Within MACE-MPA-0 (machine-learned potential), the barium strontium manganese oxide BaSrMnO4 in I4mm is found to have a K0 of 91 GPa.